{"formula": "stannite Cu2HgGeS4", "sg": "I-42m", "case": "Pt substituting for Cu, 1 in 8", "xc": "DFT-LDA", "remark": "doubtful: it includes the strain energy of another functional's geometry", "ΔE_sub [eV]": 1.47}
{"formula": "CoCu6", "sg": "R-3m", "xc": "MEAM (force field)", "C44 [GPa]": 44.91, "Voigt-Reuss-Hill Poisson ratio ν_VRH": 0.341, "aggregate compressional wave velocity V_P [km/s]": 5.070, "polycrystalline shear wave velocity [km/s]": 2.491, "elastic Debye temperature θ_D [K]": 366.5}
{"formula": "Cd2HgS3", "sg": "#1", "case": "Hg-site In, 1 in 6", "xc": "DFT (r2SCAN)", "lattice parameter a [Å]": 5.909, "length of lattice vector b [Å]": 7.239, "c-axis length [Å]": 8.362, "average bond length at the dopant site (4 nearest neighbors) [Å]": 2.505, "atomic volume change ΔΩ/Ω_0 [%]": 0.875}
{"formula": "CoPtNi2(100) surface", "sg": "#139", "case": "9.0 Å film", "xc": "DFT (PBEsol)", "calculated band gap [eV]": 0.00}
{"formula": "strontium titanium trioxide(11-20) surface", "sg": "#148", "case": "8.0 Å film", "xc": "hybrid DFT (HSE06)", "calculated band gap [eV]": 5.22, "lab value": "bulk SrTiO3 (perovskite): band gap 3.2 eV (indirect, approximate)"}
{"formula": "ScPt2Zn3", "sg": "P6/mmm", "case": "neutral Zn-on-Pt antisite, 36-atom cell", "xc": "r2SCAN+SOC", "density of states within about 0.4 eV of the Fermi energy [states/eV per atom]": 0.464}
{"formula": "Hf3Te2", "sg": "#139", "case": "Hf-site vanadium (10-fold site), 1 in 15", "xc": "r2SCAN+D3(BJ)", "ΔE_sub [eV]": 0.82}
{"formula": "Tl3FeCl5", "sg": "#69", "xc": "HLE17", "largest local magnetic moment (spin contribution) [μ_B]": 3.495}
{"formula": "Ca2RhAl", "sg": "#160", "xc": "DFT (PBEsol)", "density of states within about 0.2 eV of the Fermi energy [states/eV per atom]": 0.685}
{"formula": "TaNb2W2Si10", "sg": "Fmmm", "xc": "DFT (PBEsol)", "atomic volume [Å³/atom]": 14.0}
{"formula": "In6Ga2TeSe7", "case": "In-site Si (site 3 of 6) in a sheet, 1 in 12", "xc": "hybrid DFT (HSE06)", "remark": "doubtful", "WF [eV]": 3.75}
{"formula": "BaZn3Ga", "sg": "#107", "case": "neutral Zn self-interstitial, 25-atom cell", "xc": "hybrid DFT (HSE06)", "density of states within about 0.4 eV of the Fermi energy [states/eV per atom]": 0.355}
{"formula": "Hf5Si3", "sg": "#162", "case": "Hf-site Mo (8-fold site), 1 in 30", "xc": "hybrid DFT (HSE06)", "density of states within about 0.4 eV of the Fermi energy [states/eV per atom]": 0.350}
{"formula": "Pt3Sn2", "sg": "#63", "case": "neutral vacancy on the Pt sublattice (9-fold site), 30-atom cell", "xc": "r2SCAN+D3(BJ)-ATM", "density of states within about 0.4 eV of the Fermi energy [states/eV per atom]": 0.358}
{"formula": "SrZnCl4(001) surface", "sg": "#88", "case": "14.3 Å film", "xc": "DFT (r2SCAN)", "surface energy per unit area [J m⁻²]": 0.25}
{"formula": "Mg2CuAlSe4", "sg": "#121", "case": "Mg-site Fe, 1 in 8", "xc": "DFT (PBEsol)", "total spin magnetic moment of the cell [μ_B]": 3.999, "largest local magnetic moment (spin contribution) [μ_B]": 3.173}